First-principles data

At the r2SCAN level, a Va_{S}[0] center (site 3 of 3) in a sheet of W₄SeS₇ (36-atom cell, from the pure elements) shows a formation energy E_f of 3.25 eV.

According to PET-OMat-S (machine-learned potential), a neutral In vacancy in InAlAsSb (Pmm2) (32-atom cell, from the pure elements) has a formation energy E_f of 2.25 eV.

According to PBE, a Va_{Nb}[0] center (next to 2 C and 2 O) in Nb₂CO₂Se (P2₁) (24-atom cell, from the pure elements) (remark: doubtful: it includes the strain energy of another functional's geometry) has a formation energy E_f of 3.71 eV.

According to r2SCAN, a Be_{Zn}[0] center in BeZnSe₂ (P3m1) (36-atom cell, from the pure elements) (remark: doubtful: it includes the strain energy of another functional's geometry) has a formation energy E_f of -0.14 eV.

According to PET-OMat-S (machine-learned potential), a Va_{N}[0] center (next to 3 Hf and 2 Mo) in HfMoN₂ (P6̄m2) (32-atom cell, from the pure elements) has a formation energy E_f of 2.48 eV.

At the AM05 level, a Zrᵢ[0] center in HfZrTi₂O₈ (Pmm2) (24-atom cell, from the pure elements) (remark: doubtful: it includes the strain energy of another functional's geometry) shows a formation energy E_f of 1.21 eV.

At the r2SCAN level, a neutral Zn interstitial in Zn2InAl3O8 (Cm) (28-atom cell, from the pure elements) (remark: doubtful: it includes the strain energy of another functional's geometry) shows a formation energy E_f of 4.37 eV.

At the SevenNet-l3i5+D3(BJ) (machine-learned potential) level, a Va_{Zn}[0] center in cubic spinel zinc gallate (28-atom cell, from the pure elements) shows a formation energy E_f of 6.63 eV.